Simulation summary

rev-vdW-DF2//r2SCAN+rVV10 predicts that the reaction HfCl4 → HfCl3* + Cl* at a full inhibitor layer of aniline (bound by aniline → C6H6N* + ½ H2; 1.9 per nm²), less one molecule per cell, on bare Ru(0001) slab (1.57 nm² cell) (remark: not checked against measurements) has a saddle-point energy relative to the isolated reactants of -2.35 eV, an energy barrier with respect to the adsorbed state of 0.59 eV, a transition-state destabilization by the inhibitor (positive if raised), inhibited minus uninhibited surface at their respective best sites of -0.02 eV and a ΔE, separated reactants → adsorbed products of -2.49 eV.

optB88-vdW//r2SCAN+rVV10 predicts that the reaction HfCp(OMe)3 → Hf(C5H5)(OMe)2* + OMe* (HfCp(OMe)3 = (cyclopentadienyl)trimethoxohafnium) at a full inhibitor layer of acetylacetone (enol) (bound by Hacac → C5H7O2* + ½ H2; 2.7 per nm²) on bare W(110) slab (1.48 nm² cell) (remark: not checked against measurements) has a saddle-point energy relative to the isolated reactants of 1.76 eV, an energy barrier with respect to the adsorbed state of 2.55 eV, a transition-state destabilization by the inhibitor (positive if raised), inhibited minus uninhibited surface at their respective best sites of 4.58 eV and a ΔE, separated reactants → adsorbed products of 0.39 eV.

rev-vdW-DF2//r2SCAN+rVV10 gives the reaction O-H* + Hf(NMe2)4 → O-Hf(NMe2)3* + HNMe2 (Hf(NMe2)4 = tetrakis(dimethylamido)hafnium) at a full inhibitor layer of (diethylamino)trimethylsilane (bound by SiMe3(NEt2) + H* → SiC3H9* + C4H11N; 2.5 per nm²) on a-HfO2 with an OH site density of 6.7 sites/nm² (1.19 nm² cell) (remark: not checked against measurements; one patch of a glass that a learned potential made; the top may be a constrained point on the way into the layer) a saddle-point energy relative to the isolated reactants of 0.88 eV, an energy barrier with respect to the adsorbed state of 1.61 eV and a transition-state destabilization by the inhibitor (positive if raised), inhibited minus uninhibited surface at their respective best sites of 2.55 eV.

rev-vdW-DF2//r2SCAN+rVV10 predicts that the reaction [C6H6N]* + Ru(tmm)(CO)3 → [C6H6N]Ru(tmm)(CO)2* + CO (Ru(tmm)(CO)3 = tricarbonyl(trimethylenemethane)ruthenium) at a full inhibitor layer of aniline (bound by aniline → C6H6N* + H*; 1.4 per nm²) on a-SiO2 in the dried state (surface concentration of free OH: 1.4/nm²) with Si sites that are strained and exposed (1.45 nm² cell) (remark: not checked against measurements; an unconfirmed saddle; one patch of a glass that a learned potential made; the slab has a lower form) has a saddle-point energy relative to the isolated reactants of 1.27 eV and an energy barrier with respect to the adsorbed state of 1.88 eV.

r2SCAN+rVV10 predicts that the reaction O-H* + AlMe2(OiPr) → O-AlMe2* + iPrOH (AlMe2(OiPr) = isopropoxodimethylaluminium) at a full inhibitor layer of (dimethylamino)trimethylsilane (bound by SiMe3(NMe2) + H* → SiC3H9* + C2H7N; 2.7 per nm²) on amorphous Al2O3 with 7.2 OH per nm² (1.11 nm² cell) (remark: not checked against measurements; one patch of a glass that a learned potential made; the slab has a lower form; the top may be a constrained point on the way into the layer) has a saddle-point energy relative to the isolated reactants of -0.36 eV and a transition-state destabilization by the inhibitor (positive if raised), inhibited minus uninhibited surface at their respective best sites of 2.05 eV.

r2SCAN+rVV10 gives the reaction MoO2Cl2 → MoO2Cl* + Cl* at a full inhibitor layer of diethyl sulfide (bound by Et2S → C2H5S* + C2H5*; 2.2 per nm²) on TiN (100), bare (1.78 nm² cell) (remark: not checked against measurements; its electronic state is in doubt) a saddle-point energy relative to the isolated reactants of -2.00 eV, an energy barrier with respect to the adsorbed state of 1.02 eV and a transition-state destabilization by the inhibitor (positive if raised), inhibited minus uninhibited surface at their respective best sites of 1.95 eV.

ωB97M-V//r2SCAN+rVV10 gives the reaction [C2H4S2]H* + MoO2Cl2 → [C2H4S2]MoO2Cl* + HCl at a full inhibitor layer of 1,2-ethanedithiol (bound by ethanedithiol + NH2* → C2H5S2* + NH3; 3.4 per nm²), less one molecule per cell, on non-crystalline Si3N4 with 4.3 surface NH2 and 4.3 surface NH per square nanometer (1.16 nm² cell) (remark: not checked against measurements; its edge-sharing tetrahedra may be unusually reactive; one patch of a glass that a learned potential made; the reference layer relaxed to a lower form; the slab has a lower form) a saddle-point energy relative to the isolated reactants of 0.22 eV, an energy barrier with respect to the adsorbed state of 1.18 eV, a ΔE, separated reactants → adsorbed products of -0.15 eV and a reaction energy between isolated reactants and isolated products of 0.03 eV.

rev-vdW-DF2//r2SCAN+rVV10 predicts that the reaction MoCl5 → MoCl4* + Cl* at a full inhibitor layer of acetone (bound by acetone → C3H5O* + ½ H2; 4.6 per nm²), less one molecule per cell, on bare Mo(110) slab (1.54 nm² cell) (remark: not checked against measurements; from a constrained structure, not a true saddle; other bonds change too; the inhibitors move aside, over an unknown barrier) has a saddle-point energy relative to the isolated reactants of -3.19 eV and an energy barrier with respect to the adsorbed state of 1.07 eV.